RPA@r2SCAN gives SrGeN2 in I-42d, #122 a formation energy of -0.68 eV per atom.

MACE-MPA-0 (machine-learned potential) predicts that HfTiBS in R3m, #160 has a formation energy of -1.09 eV per atom.

PBEsol+DMFT predicts that NbSi5C6 in P3m1 has a max. long-lived d moment (PM state) of 0.169 Bohr magnetons, a largest instantaneous d-shell moment m_inst of 1.634 Bohr magnetons and a ratio of the quasiparticle effective mass to the band mass of 1.080.

optB88-vdW predicts that InAl4SbAs4 in Imm2 has a volume of 26.0 Å³/atom.

LDA gives KLaSn2O6 in C2/m (remark: doubtful) a harmonic average of the effective mass of holes over crystal directions of 4.656 mₑ.

PBEsol predicts that ordered Cd0.8Zn0.2S0.6Se0.4 in Imm2, #44 has an aggregate shear-wave velocity V_S of 1.913 km s⁻¹ and a θ_D from elastic constants of 220.0 K.

r²SCAN predicts that cubic CdO2 in Pa-3, #205 has a volume of 12.5 Å³/atom.

r²SCAN predicts that LiTaOsGe in F-43m has a formation energy of -0.42 eV per atom.

r²SCAN gives Sr2Fe2OSe2F2 in I4/mmm, #139 (at 8 GPa) a maximum local spin moment of 3.402 Bohr magnetons.

PET-OMAD-S (machine-learned potential) predicts that TiAgZnSn in P4mm, #99 has a volume of 17.3 Å³/atom.

HSE06 gives Nb2W in I4/mmm a volume of 17.1 Å³/atom.

PBEsol predicts that ordered Mg0.5Cd0.25Zn0.25S in P-42m, #111 has a formation energy of -1.05 eV per atom.

r2SCAN+SOC gives TiRu4Pt in F-43m, #216 a N(E) within ~0.2 eV of E_F of 1.581 states/eV per atom.

SevenNet-0 (machine-learned potential) predicts that Sc3Ru2Ni in P4/mmm, #123 has a polycrystalline shear modulus in the Voigt-Reuss-Hill approximation of 27.55 GPa, a Hill-averaged Young's modulus of 76.74 GPa, an elastic stiffness constant C11 of 174.0 GPa, an elastic stiffness constant C12 of 86.58 GPa, an elastic stiffness constant C13 of 95.76 GPa and an elastic stiffness constant C33 of 170.2 GPa.

HSE06 gives ordered Ca3Al0.5Ga1.5As4 in P1, #1 (remark: doubtful: it includes the strain energy of another functional's geometry) an E_mix (ref. Ca3Al2As4 and Ca3Ga2As4, both C2/c) of 0.020 meV per atom.

r²SCAN predicts that Cu2GaBS4 in I-4, #82 (+4.5% strain along [100], no Poisson relaxation) (remark: without LO-TO splitting) has a top zone-centre optical mode of 572 cm⁻¹.